Ca15GeIn31LiO64 (R3m) was studied in DFT (r2SCAN), where its magnetic moment equals 0.00 Bohr magnetons per atom.